First-principles data

compound; theory; remark; ΔE_seg (reference: most stable solute site in bulk Cu, negative = segregation favored) [eV]
Ru diffusion along the fcc Cu Σ3[1-10](111) STGB; RPBE; the same calculation in r2SCAN missed its lab check; 0.01